Compound & Symmetry & Functional & Result \\
\hline
BaCeN$_2$ & P6$_3$/mmc, #194 & DFT-r2SCAN & VB1–VB2 splitting 0.42 eV \\
Rb$_4$ThO$_4$ & C2/m, #12 & DFT-r2SCAN & V$_{zz}$(Th) 52.4 ×10²¹ V/m²; η of the EFG at Th 0.06; unsigned quadrupole coupling constant (QCC) of Th 3938 MHz; highest Th NQR frequency 1181 MHz \\